{"formula": "RbCsMgBrCl3", "sg": "I4mm", "case": "(001) plane strained biaxially by +3%", "xc": "r²SCAN", "energy relative to the unstrained cell [meV/atom]": 7.382, "mean in-plane stress, positive in tension [GPa]": 1.162}